* HfO2 [Pca21], Y on Hf's site next to interstitial H, charge +1, spin 1/2, about C1 symmetry, nucleus: O with 3 Hf at 2.08 to 2.18 Å and 1 Y at 3.06 Å, 2.72 Å from the atom with the most spin: PBEsol on HSE06 geometries (remark: the electron may be partly the host's own) ¹⁷O hyperfine coupling (A_xx + A_yy + A_zz)/3 -6.12 MHz, electron–nuclear dipolar coupling constant T for ¹⁷O (A∥ = A_iso + 2T) -13.1 MHz, e²qQ/h for ¹⁷O 0.82 MHz, net spin within the atom's Voronoi cell 0.083 electrons
* InSb-I, platinum interstitial defect: DD-RSH-CAM (remark: a lower state may be missing; a further charge may be stable; this method missed its lab check) only stable charge state q 0.00 e
* an antiparallel bilayer of CdI2-type ZnBr2 on PtSe2 sliding from AbC AcB to AbC BaC stacking, sites lettered from the bottom, anions in capitals, strained to a common lattice: rev-vdW-DF2 (remark: not checked against measurements) unit cell length a 3.725 angstrom, change in the vacuum-to-vacuum electric potential difference, top minus bottom -98.5 mV, reversible 2D polarisation P_⊥ (half the absolute change in perpendicular dipole moment per unit area) 0.436 pC/m
* SiC [#216], pulled along [100] under a steady isostatic pressure of 8 GPa, otherwise free to deform, stress and strain zeroed after pressurization: r²SCAN stiffness of the softest long-wavelength acoustic mode at a tensile strain of 30% 13.4 GPa
* amorphous In-Ga-Zn oxide (In:Ga:Zn = 5:1:3), O atom (of a hydroxyl; neighbours Zn at 2.10 Å (which has 5 O), In at 2.16 Å (6 O), In at 2.23 Å (5 O); H at 0.977 Å; 0.98 Å from the defect) at interstitial H (charge +1; as a hydroxyl; nearest metals Zn at 2.4 Å, Zn at 2.5 Å, Zn at 2.5 Å, In at 2.6 Å and In at 2.7 Å), 1 eV broadening, energy scale calibrated to ZnO's measured peak: r²SCAN with a full core hole (remark: not checked against measurements; a learned potential made the glass; the structure isn't a minimum in HSE06; includes a lasting rearrangement of the glass) O K-edge absorption cross section at the 1st of 3 peaks 1.38 Mb, oxygen K-edge photoabsorption cross section at peak 2 of 3 0.88 Mb, O K-edge XAS peak height (absolute cross section, 3rd of 3 peaks) 0.73 Mb
* N vacancy near the interface of SiO₂ on the polar faces of GaN, in GaN, 0.7 Å from interface 2 (GaN (0001̄), N face, against SiO₂), 3 Ga + 1 Si neighbours: HSE (remark: one site in one model) total spin magnetic moment (q = 0) 1 Bohr magnetons, d_min(Si-Ga) across the vacancy, q = 0 2.47 angstrom, highest Hirshfeld atomic spin density, on Ga, q = 0 0.29 Bohr magnetons
* hydroxyl-covered monoclinic ZrO₂(001) with a bridging OH density of 7.5 × 10¹⁴ cm⁻², N atom (in C6H18HfN3; bonded to 2 C and Hf, and to Zr of the surface) of the adsorbed product of the step O-H* + Hf(NMe2)4 → O-Hf(NMe2)3* + HNMe2, areal coverage of 0.93 per square nanometer: r²SCAN ΔSCF on r²SCAN+rVV10 geometries (remark: its lab check passed, but had no case like this; the product may have lower forms) N 1s binding energy (referenced to the vacuum level of the adsorbate-free surface, calibrated to one measured line) 402.82 eV
* amorphous InGaZnO_x (In/Ga/Zn molar ratio 1/1/4), Zn atom (bonded to 4 O at 1.96 to 2.10 Å), pristine structure from quench run 5: r²SCAN (remark: such values missed their lab check; a learned potential made the glass) ⁶⁷Zn NMR quadrupolar coupling parameter C_Q 23.0 MHz, EFG tensor asymmetry 0.52